compound  space group  system  functional  result
Ni2InGa  P63/mmc  spin-orbit: if heavy  r2SCAN  ρel-ph (T = 300 K, lowest-resistivity direction) 5.95 micro-ohm cm; maximum-to-minimum directional resistivity ratio 1.83; r2SCAN Ziman electron-phonon resistivity at 77 K, SOC-corrected where applicable 1.09 micro-ohm cm; r2SCAN phonon-limited temperature coefficient of resistivity α at room temperature with any correction for spin-orbit coupling 0.361 % per K; Drude momentum relaxation time of electrons at room temperature in r2SCAN, with any spin-orbit coupling correction included 20.7 fs; unscreened plasma frequency (r2SCAN, spin-orbit corrected where applicable) 5.80 eV
MoZr2N2  P4/nmm, tetragonal  -  PBEsol  ρel-ph (T = 300 K, lowest-resistivity direction) 8.26 micro-ohm cm; maximum-to-minimum directional resistivity ratio 8.63; phonon contribution to the electrical resistivity at 77 K (Ziman formula) 0.92 micro-ohm cm; temperature coefficient of the phonon-limited resistivity at room temperature 0.435 % per K; electron mean free time in the Drude model at room temperature 14.6 fs; plasma frequency (PBEsol) 5.36 eV
Na4F  R-3m, rhombohedral  spin-orbit: if heavy  r2SCAN  ρel-ph (T = 300 K, lowest-resistivity direction) 3.16 micro-ohm cm; maximum-to-minimum directional resistivity ratio 41.20; r2SCAN Ziman electron-phonon resistivity at 77 K, SOC-corrected where applicable 0.79 micro-ohm cm; r2SCAN phonon-limited temperature coefficient of resistivity α at room temperature with any correction for spin-orbit coupling 0.357 % per K; Drude momentum relaxation time of electrons at room temperature in r2SCAN, with any spin-orbit coupling correction included 47.3 fs; unscreened plasma frequency (r2SCAN, spin-orbit corrected where applicable) 4.70 eV
NiTh2C2  I4/mmm, tetragonal  -  r2SCAN  ρel-ph (T = 300 K, lowest-resistivity direction) 20.99 micro-ohm cm; maximum-to-minimum directional resistivity ratio 1.62; r2SCAN electron-phonon resistivity at 77 K in the Ziman approximation 2.62 micro-ohm cm; temperature coefficient of the phonon-limited resistivity at room temperature in r2SCAN 0.444 % per K; Drude momentum relaxation time at room temperature calculated with r²SCAN 29.6 fs; plasma energy ħω_p (r2SCAN) 2.42 eV
Co2Mn3  I4/mmm, tetragonal  -  PBEsol  ρel-ph (T = 300 K, lowest-resistivity direction) 47.10 micro-ohm cm; magnitude of the average transport spin polarization (electron–phonon scattering only) 0.00 %; highest spin polarisation of the phonon-limited conductivity along any direction 0.00 %
Mn3Co3GeSiP  P-6  -  PBEsol  ρel-ph (T = 300 K, lowest-resistivity direction) 32.11 micro-ohm cm; average phonon-limited current spin polarization 75 %; magnitude of the average transport spin polarization (electron–phonon scattering only) 75 %; highest spin polarisation of the phonon-limited conductivity along any direction 88 %
Sc3ZnAl7Ge  Pmmm  -  PBEsol  ρel-ph (T = 300 K, lowest-resistivity direction) 9.31 micro-ohm cm; maximum-to-minimum directional resistivity ratio 1.26; phonon contribution to the electrical resistivity at 77 K (Ziman formula) 1.08 micro-ohm cm; temperature coefficient of the phonon-limited resistivity at room temperature 0.393 % per K; electron mean free time in the Drude model at room temperature 16.4 fs; plasma frequency (PBEsol) 5.34 eV
CoYC2  Amm2, orthorhombic  -  r2SCAN  ρel-ph (T = 300 K, lowest-resistivity direction) 48.77 micro-ohm cm; maximum-to-minimum directional resistivity ratio 1.55; r2SCAN electron-phonon resistivity at 77 K in the Ziman approximation 4.60 micro-ohm cm; temperature coefficient of the phonon-limited resistivity at room temperature in r2SCAN 0.452 % per K; Drude momentum relaxation time at room temperature calculated with r²SCAN 18.6 fs; plasma energy ħω_p (r2SCAN) 2.12 eV
Pd3Fe  R-3m, rhombohedral  -  PBEsol  ρel-ph (T = 300 K, lowest-resistivity direction) 3.56 micro-ohm cm; average phonon-limited current spin polarization 94 %; magnitude of the average transport spin polarization (electron–phonon scattering only) 94 %; highest spin polarisation of the phonon-limited conductivity along any direction 95 %
Ni3GaTe2  P63/mmc  -  r2SCAN  ρel-ph (T = 300 K, lowest-resistivity direction) 15.16 micro-ohm cm; maximum-to-minimum directional resistivity ratio 14.89; r2SCAN electron-phonon resistivity at 77 K in the Ziman approximation 3.72 micro-ohm cm; temperature coefficient of the phonon-limited resistivity at room temperature in r2SCAN 0.358 % per K; Drude momentum relaxation time at room temperature calculated with r²SCAN 14.0 fs; plasma energy ħω_p (r2SCAN) 3.98 eV
PmMgGe  I4/mmm  -  r2SCAN  ρel-ph (T = 300 K, lowest-resistivity direction) 38.13 micro-ohm cm
Cu4NiY  P-6m2, hexagonal  spin-orbit: if heavy  r2SCAN  ρel-ph (T = 300 K, lowest-resistivity direction) 8.99 micro-ohm cm; maximum-to-minimum directional resistivity ratio 1.98; r2SCAN Ziman electron-phonon resistivity at 77 K, SOC-corrected where applicable 2.16 micro-ohm cm; r2SCAN phonon-limited temperature coefficient of resistivity α at room temperature with any correction for spin-orbit coupling 0.360 % per K; Drude momentum relaxation time of electrons at room temperature in r2SCAN, with any spin-orbit coupling correction included 16.6 fs; unscreened plasma frequency (r2SCAN, spin-orbit corrected where applicable) 4.68 eV